First-principles data

Within DFT (r2SCAN), the tungsten cobalt boride W4Co3B2 [Cmmm] is found to have a net spin moment of 0.00 Bohr magnetons per atom.

spinel Co2VO4 was studied in r2SCAN+rVV10, where its net spin moment equals 0.71 Bohr magnetons per atom. Experimentally, it has a saturation moment per atom of 0.03 μB (spinel, 4.2 K).

the rubidium lithium sulfide RbLiS [P4/nmm] was studied in DFT (r2SCAN), where its formation enthalpy equals -1.39 eV atom⁻¹.

Ta2O3Cl4 [C2/m] was studied in r2SCAN+rVV10, where its density ρ equals 4.86 g cm⁻³, its decomposition energy ΔE_d (compound minus competing phases) equals 23 meV per atom and its cohesive energy E_c equals 5.72 eV atom⁻¹.

Within DFT (PBE), dicopper tin trisulfide [Cc] is found to have a density ρ of 4.60 g cm⁻³, a decomposition energy ΔE_d (compound minus competing phases) of 18 meV per atom, a cohesive energy E_c of 3.57 eV atom⁻¹ and a total density of states (TDOS) at E_F of 0.03 per eV per atom. In experiments on it, the density is 4.708 g/cm³ (monoclinic, single crystal, X-ray density).

yttrium orthochromite [Pnma] was studied in DFT (PBE), where its maximum local magnetic moment equals 2.25 μ_B, its saturation magnetization equals 0.00 T and its energy by which FM order is favored over the best competing order equals -42 meV per magnetic atom. In the lab, YCrO3 (Pnma) shows an ordered moment of 2.96 μB (for Cr, 4.2 K).

the tantalum telluride Ta2Te [P4/nmm] was studied in r2SCAN+rVV10, where its density ρ equals 12.58 g cm⁻³, its decomposition energy ΔE_d (compound minus competing phases) equals -3 meV per atom, its cohesive energy E_c equals 6.65 eV atom⁻¹ and its total density of states (TDOS) at E_F equals 0.82 per eV per atom.

Within DFT (r2SCAN), RhPtCu2Zn4 [I4/mmm] is found to have an incompressibility of 159 GPa.

Within DFT (r2SCAN), A15 Nb3Te is found to have an incompressibility of 176 GPa.

Within DFT (r2SCAN), the strontium gadolinium platinum boride SrGdPt8B2 [P6/mmm] is found to have a density ρ of 15.41 g cm⁻³, a cohesive energy E_c of 6.07 eV atom⁻¹ and a total density of states (TDOS) at E_F of 0.31 per eV per atom.

Within PET-MAD, by classical dynamics, the potassium bismuth hafnium sulfide KBiHfS4 [Pmm2] (element: K, temperature: 600, vacancies: 2) is found to have a log₁₀ D*(K) (value or upper bound, 600 K, 2% K vacancies, uMLIP MD) of -4.98 cm²/s, a log₁₀ σ_K (ionic, 600 K, 2% of K sites vacant, universal-potential MD, value or upper limit) of -0.56 S/cm and an activation energy for K diffusion with 2% K vacancies from MD with a universal potential of 0.19 eV.

As2SeS2 [P21/c] was studied in r2SCAN+rVV10, where its formation enthalpy equals -0.16 eV atom⁻¹.

Within DFT (r2SCAN), RuSn [P213] is found to have a volume per atom of 17.1 Å^3/atom.

Within DFT (r2SCAN), GaGe2Sb [Pmn21] is found to have a formation enthalpy of -0.08 eV atom⁻¹.

Within DFT (r2SCAN), MgVO2 [R-3m] is found to have a calculated smallest valence-to-conduction band separation at the same k-point of 2.31 eV.

Within DFT (r2SCAN), RbSbTe2 [R-3m] is found to have a net spin moment of 0.00 Bohr magnetons per atom.